Calculated properties

orthorhombic silver titanate (Ag<sub>2</sub>TiO<sub>3</sub>) [Fddd, #70] by r2SCAN meta-GGA => calculated energy band gap 1.5 eV
cubic YRhTe [F-43m, #216] by r2SCAN meta-GGA => calculated density 7.72 g/cm^3, energy above the lowest-energy combination of other phases -36 meV atom⁻¹, atomisation energy per atom 5.19 eV/atom
PtGaAl [P4/nmm] by r2SCAN meta-GGA => volumetric elastic modulus 138 GPa, shear modulus μ 32 GPa, modulus of elasticity 90 GPa
orthorhombic BaLa<sub>2</sub>Cr<sub>2</sub>TiO<sub>9</sub> [Cmmm, #65] by r²SCAN+U => calculated density 6.54 g/cm^3, energy above the lowest-energy combination of other phases 19 meV atom⁻¹
cubic Cs<sub>2</sub>CrSnCl<sub>6</sub> [Fm-3m, #225] by GGA-PBE => maximum magnetic moment on an individual atom 3.41 Bohr magnetons, μ<sub>0M</sub> 0.15 T, magnitude of the spin polarisation of the Fermi-level density of states 100 %, energy gain of the FM state over the most stable alternative spin configuration 8 meV per magnetic atom
Cu3FeF6 [P-31m] by r2SCAN meta-GGA => formation energy from the elements -1.7 eV/atom
orthorhombic Mn<sub>5</sub>(NH<sub>3</sub>)<sub>2</sub>Se<sub>5</sub> [Imm2, #44] by r²SCAN+rVV10 => net spin moment 0.0 μ_B/atom
monoclinic Pb<sub>2</sub>Ru<sub>2</sub>O<sub>7</sub> [P2/c, #13] by r2SCAN meta-GGA => elongation of the Wulff shape 1.03
SrSb2 [P21/m] by r2SCAN meta-GGA => calculated density 5.61 g/cm^3, energy above the lowest-energy combination of other phases -6 meV atom⁻¹, atomisation energy per atom 3.10 eV/atom, DOS(E<sub>F</sub>) 0.012 per eV per atom
Bi2AlI5 [C2/m] by r²SCAN+D4 => net spin moment 0.0 μ_B/atom
Na2Ti2As2O [I4/mmm] by r2SCAN meta-GGA => calculated density 4.06 g/cm^3, energy above the lowest-energy combination of other phases -38 meV atom⁻¹, atomisation energy per atom 4.31 eV/atom
BiBrHfO3 [C2/m, No. 12] by r²SCANh => formation energy from the elements -2.5 eV/atom